When substitutional Sn on the Hf site paired with substitutional Sn on the Hf site in monoclinic hafnium(IV) oxide (charge -1, spin 1/2, about C1 symmetry, nucleus: O with 2 Hf at 2.02 to 2.10 Å and 1 Sn at 2.09 Å, 2.09 Å from the atom with the most spin) is calculated with HSE06 (remark: this charge is never the stable one), the isotropic hyperfine parameter a for ¹⁷O is -66.6 MHz, the uniaxial hyperfine constant b of the oxygen-17 nucleus (A∥ = a + 2b) is -9.01 MHz, the ¹⁷O quadrupole coupling constant is -2.83 MHz, the η_EFG is 0.49, the spin density integrated over the atom's Voronoi cell is 0.060 electrons and the PAW-sphere s spin population of the atom is 0.008 electrons.
We ran HSE06 on Hf on Al's site next to a vacancy of Al in alpha-Al2O3 (R-3c) (charge 0, spin 1, about C1 symmetry, nucleus: O with 3 Al at 1.88 to 1.95 Å, with the most spin) and found that its isotropic hyperfine parameter a for ¹⁷O is -25.0 MHz, its uniaxial hyperfine constant b of the oxygen-17 nucleus (A∥ = a + 2b) is -61.6 MHz, its ¹⁷O quadrupole coupling constant is -13.2 MHz, its η_EFG is 0.23, its spin density integrated over the atom's Voronoi cell is 0.794 electrons and its PAW-sphere s spin population of the atom is 0.012 electrons.